Simulation summary

crystal  space group  method  result
Ta2Nb3Fe  Cmmm, #65  r²SCAN  tantalum 5d occupation number per atom 4.0; barycentre of the filled part of the Ta 5d band referenced to the Fermi energy -1.92 eV; niobium 4d occupation number per atom 4.3; barycentre of the filled part of the Nb 4d band referenced to the Fermi energy -1.91 eV; iron 3d occupation number per atom 6.7; barycentre of the filled part of the Fe 3d band referenced to the Fermi energy -2.13 eV
V2Ni4Pt3  C2/m  r²SCAN  vanadium 3d occupation number per atom 3.9; barycentre of the filled part of the V 3d band referenced to the Fermi energy -2.48 eV; nickel 3d occupation number per atom 8.8; barycentre of the filled part of the Ni 3d band referenced to the Fermi energy -1.84 eV; platinum 5d occupation number per atom 8.9; barycentre of the filled part of the Pt 5d band referenced to the Fermi energy -4.23 eV
YTiSi2O7  C2, #5  r2SCAN+U  oxygen 2p occupation number per atom 5.1; oxygen 2p band centre (filled states only, valence band top at zero) -4.95 eV
Tl2PuBrCl4  R-3m, #166  r2SCAN+rVV10  thallium 6s occupation number per atom 2.0; thallium 6s band centre (filled states only, valence band top at zero) -4.05 eV; thallium 6p occupation number per atom 0.7; plutonium 6d occupation number per atom 1.7; plutonium 5f occupation number per atom 5.3; plutonium 5f band centre (filled states only, valence band top at zero) -0.67 eV
YNbNi2Sn2  Pmn2_1, #31  r²SCAN  tin 5s occupation number per atom 1.3; tin 5s band centre (filled states only, valence band top at zero) -7.61 eV; tin 5p occupation number per atom 3.1; tin 5p band centre (filled states only, valence band top at zero) -2.41 eV
Li4Y3NpTe8  R-3m  r2SCAN+rVV10  yttrium 4d occupation number per atom 1.8; neptunium 6d occupation number per atom 2.1; neptunium 5f occupation number per atom 4.2; neptunium 5f band centre (filled states only, valence band top at zero) -0.76 eV; tellurium 5s occupation number per atom 1.7; tellurium 5s band centre (filled states only, valence band top at zero) -10.86 eV
Zr4W2Al3C3  C2/c, #15  r²SCAN  zirconium 4d occupation number per atom 3.0; barycentre of the filled part of the Zr 4d band referenced to the Fermi energy -2.95 eV; tungsten 5d occupation number per atom 4.8; barycentre of the filled part of the W 5d band referenced to the Fermi energy -3.30 eV; aluminum 3p occupation number per atom 2.2; barycentre of the filled part of the Al 3p band referenced to the Fermi energy -2.97 eV
Nb2Fe3Zn  P6_3/mmc, #194  r²SCAN  niobium 4d occupation number per atom 4.5; barycentre of the filled part of the Nb 4d band referenced to the Fermi energy -2.23 eV; iron 3d occupation number per atom 6.8; barycentre of the filled part of the Fe 3d band referenced to the Fermi energy -2.62 eV; zinc 3d occupation number per atom 9.9; barycentre of the filled part of the Zn 3d band referenced to the Fermi energy -7.44 eV
Ta3Mn2Ru  P4/mmm, #123  r²SCAN  tantalum 5d occupation number per atom 3.9; barycentre of the filled part of the Ta 5d band referenced to the Fermi energy -3.45 eV; manganese 3d occupation number per atom 6.0; barycentre of the filled part of the Mn 3d band referenced to the Fermi energy -2.42 eV; ruthenium 4d occupation number per atom 7.3; barycentre of the filled part of the Ru 4d band referenced to the Fermi energy -3.82 eV
RbTlHgTe2  P2/c  r2SCAN+rVV10  rubidium 4p occupation number per atom 6.0; rubidium 4p band centre (filled states only, valence band top at zero) -11.56 eV; thallium 6s occupation number per atom 1.9; thallium 6s band centre (filled states only, valence band top at zero) -5.11 eV; thallium 6p occupation number per atom 1.4; mercury 5d occupation number per atom 9.9
Y5BiTe4  Immm  r2SCAN+rVV10  yttrium 4d occupation number per atom 2.2; bismuth 6s occupation number per atom 1.6; barycentre of the filled part of the Bi 6s band referenced to the Fermi energy -11.67 eV; bismuth 6p occupation number per atom 3.9; barycentre of the filled part of the Bi 6p band referenced to the Fermi energy -3.05 eV; tellurium 5s occupation number per atom 1.6
AgC4NH3I  P-1, #2  r2SCAN+rVV10  hydrogen 1s occupation number per atom 0.6; hydrogen 1s band centre (filled states only, valence band top at zero) -6.51 eV; iodine 5p occupation number per atom 5.5; iodine 5p band centre (filled states only, valence band top at zero) -1.78 eV